First-principles data

crystal; space group; case; theory; remark; result
CrTiZrN3 (110); No. 107; 6.5 Å film; HSE12; -; largest spin moment on one atom 3.184 μB
ThCr2Si2-type TbFe2Ge2 (100); -; 5.9 Å film; PBEsol; -; work function 3.9 eV
gurimite (Ba3V2O8); -; Ir-for-vanadium substitution, 1 in 8; vdW-DF-cx; doubtful: it includes the strain energy of another functional's geometry; substitution energy 8.9 eV
Ac2Cu2O5; No. 12; -; HSE06; -; density of states within about 0.2 eV of the Fermi level 0.151 states/eV per atom
InAlAsSb; No. 8; -; rMS-RPBEl; -; "calculated widest gap near the Fermi level 0.247 eV; calculated gap between filled and empty levels 0.247 eV"
PdAu4Ag3; -; (100) film, about 10 Å thick ({110} on the underlying tetragonal axes); HISS; -; work function 4.7 eV
LaGaAl3 (100); No. 107; 6.4 Å film; WC; -; calculated band gap 0.0 eV
Pb4S2SeTe; Pmm2; Sb substituting for Te, 1 in 4; r2SCAN+rVV10+SOC; doubtful: it includes the strain energy of another functional's geometry; substitution energy 1.0 eV